| compound | space group | theory | Fermi-level density of states g(E<sub>F</sub>) in the presence of SOC [per eV per atom] |
|---|---|---|---|
| Zr<sub>2</sub>IrGa<sub>2</sub> | P4/mnc | r2SCAN | 0.17 |